We ran PET-OMAD-S (machine-learned potential) on the (0001) surface of Ag (space group No. 166) (film 14.2 angstroms in thickness) and found that its surface energy σ is 0.96 J/m^2. In experiments on Ag (Fm-3m), the mean surface energy is 1.14 J/m² (crystal-vapour).
We ran PET-OMat-S (machine-learned potential) on RuCoPd2Si8 (space group R-3m) and found that its G_VRH is 38.41 GPa, its Young's modulus (Voigt–Reuss–Hill average) is 105.9 GPa, its C11 is 199.5 GPa, its C12 is 121.4 GPa, its C13 is 117.8 GPa and its C33 is 189.7 GPa.
We ran DFT (PBEsol) on the (010) surface of RhPbBi (space group No. 46) (film 6.7 angstroms in thickness) and found that its near-Fermi-level density of states (DOS, window half-width ≈ 0.2 eV) is 0.426 states/eV per atom.
We ran PBEsol+D3 on the point defect Fᵢ⁰ in Ga₂AlP₃ (space group No. 156) (24-atom cell, μ_i = μ_i(pure element)) (remark: doubtful: it includes the strain energy of another functional's geometry) and found that its defect formation energy is -1.94 eV.
We ran DFT (PBEsol) on the (010) surface of ZrTiNbN₃ (space group No. 44) (film 6.6 angstroms in thickness) and found that its surface energy σ is 1.52 J/m^2.
We ran SevenNet-0 (machine-learned potential) on Nb4NiSn (space group P4/mcc) and found that its volume is 17.8 Å³/atom.
When the (110) surface of diamond (C) (slab thickness 8.8 Å, H-passivated) is calculated with DFT (PBEsol) (remark: doubtful: it includes the strain energy of another functional's geometry), the surface energy referenced to the bulk and molecular H₂ is -0.835 J/m^2.
When the (110) surface of B2 W₀.₅Mo₀.₅ (film 17.8 angstroms in thickness) is calculated with EAM (force field), the surface energy σ is 2.39 J/m^2.
We ran DFT (PBEsol) on zinc-blende CdS (space group F-43m) and found that its G_VRH is 17.39 GPa, its Young's modulus (Voigt–Reuss–Hill average) is 47.71 GPa, its C11 is 74.45 GPa, its C12 is 55.64 GPa, its C44 is 26.23 GPa and its ν_VRH is 0.372. Experimentally, CdS (P63mc) has a shear modulus of 15 GPa. Experimentally, CdS (hexagonal, P63mc) has a Young's modulus of 42 GPa (293 K, polycrystal average from single-crystal data) and a Poisson's ratio of 0.38 (polycrystal, 293 K).
We ran DFT (PBE) on Zn3SSeTe (space group P3m1) and found that its calculated lowest direct band-gap energy E_dir is 0.354 eV.
We ran DFT (PBEsol) on the (110) surface of Ni₂CuAl (space group No. 25) (film 6.2 angstroms in thickness) and found that its mean distance to the closest neighbouring atom is 2.438 Å, its film thickness (nucleus to nucleus) is 4.529 Å and its minimum interatomic distance is 2.403 Å.
We ran DFT (PBEsol) on the point defect Mo_Mn in L10-ordered MnGa (25% Mo doping, +1.5% biaxial strain in the (001) plane) and found that its unit cell dimension a is 2.727 Å, its c lattice constant is 3.697 Å, its average distance from the dopant site to its 12 nearest neighbors is 2.690 Å and its per-atom volume change ΔV/V_0 is 5.315 %.
We ran MACE-MPA-0 (machine-learned potential) on CdMgZnO3 (space group P1) and found that its volume is 13.8 Å³/atom.
When the (100) surface of Co₂Cu (space group No. 139) (film 3.8 angstroms in thickness) is calculated with DFT (PBE), the surface energy σ is 2.13 J/m^2.
When Hg3SnS4 (space group Cmmm) is calculated with HSE06 hybrid DFT, the calculated band gap is 0.00 eV.
When a neutral Se vacancy (next to 1 Bi and 2 In) in a sheet of BiInSe3 (20-atom cell, from the pure elements) is calculated with PBE+D3(BJ) (remark: doubtful: it includes the strain energy of another functional's geometry), the defect formation energy is 2.21 eV.
When the (001) surface of CoNi (space group No. 227) (film 3.5 angstroms in thickness) is calculated with DFT (PBEsol), the mean distance to the closest neighbouring atom is 2.345 Å, the film thickness (nucleus to nucleus) is 1.633 Å and the minimum interatomic distance is 2.328 Å.
We ran HSE06 hybrid DFT on the point defect Pb_Ga (site 3 of 3) in Ga₃Al₄P₇ (space group No. 160) (1-in-9 replacement) (remark: doubtful) and found that its total magnetic moment per cell is 1 μB.
When the point defect In_Ge (site 6 of 11) in Ge₁₁Si₃ (space group No. 1) (1-in-22 replacement) is calculated with r2SCAN meta-GGA (remark: doubtful), the substitution energy is 0.63 eV.
We ran DFT (PBEsol) on the (112̄0) surface of Ge₃C (space group No. 160) (film 5.5 angstroms in thickness) and found that its calculated band gap is 0.00 eV.
When the (100) surface of HfO2 (space group Pca21) (5.2 Å film) is calculated with HSE06@PBE, the calculated lowest direct band-gap energy E_dir is 5.944 eV. In the lab, bulk HfO2 (phase not stated) shows a smallest direct gap of 5.9 eV.
We ran DFT (PBEsol) on the (112̄0) surface of In₂GaAs₃ (space group No. 156) (film 8.4 angstroms in thickness) and found that its surface energy σ is 0.53 J/m^2.
When the (001) surface of alpha-PbO2-type GeO₂ (space group No. 60) (film 7.3 angstroms in thickness) is calculated with PBE0@PBE, the VBM depth below vacuum is 9.10 eV.
When In3Ga2AlP6 (space group P1) is calculated with DFT (PBEsol), the unit cell dimension a is 5.649 Å, the b is 6.947 Å and the c lattice constant is 8.013 Å.
We ran DFT (PBE) on the (001) surface of Sr₂MnO₄ (space group No. 139) (film 6.3 angstroms in thickness) (remark: not the ground state) and found that its surface energy σ is 0.54 J/m^2.
We ran PBE+D3(BJ) on YTaBr₇Cl (space group No. 1) (remark: doubtful) and found that its hole eff. mass (directional harmonic avg.) is 1.617 m_e.
When the (112̄0) surface of CuPt-ordered In₀.₅Ga₀.₅Sb (film 4.5 angstroms in thickness) is calculated with DFT (PBE), the mean distance to the closest neighbouring atom is 2.701 Å, the film thickness (nucleus to nucleus) is 3.080 Å and the minimum interatomic distance is 2.648 Å.
We ran DFT (PBE) on a film, in (010) orientation, of CrAs (thickness ~7 Å, Sb replacing the outermost As atoms) and found that its mean distance to the closest neighbouring atom is 2.518 Å, its thickness excluding van der Waals radii is 6.447 Å and its separation between a replacement atom and the closest atom in the rest of the thin film is 2.675 Å.
When the (112̄0) surface of ordered AlAs₀.₅Sb₀.₅ (space group No. 160) (film 8.4 angstroms in thickness) is calculated with r2SCAN meta-GGA, the EA is 4.11 eV.
We ran PW91 on a freestanding sheet of ordered Hf₀.₅Zr₀.₅S₃ (space group No. 6) (2L) (remark: doubtful) and found that its VBM depth below vacuum is 6.02 eV.
We ran DFT-LDA on a freestanding sheet of CuI-V (5L) and found that its average electron effective mass is 0.21 m_e.
When the (010) surface of monoclinic NaOH (space group P21/m) (8.4 Å film) is calculated with HSE06@PBE, the calculated band gap is 4.28 eV.